r2SCAN+rVV10 shifted to the HSE06 gap gives HgGa2Se2S2 (C2) an index of refraction along b at a wavelength of 589 nm of 2.77, a n (λ = 589 nm, E at 6° to a) of 2.82 and an index of refraction at 589 nm almost perpendicular to the ab-plane of 2.92.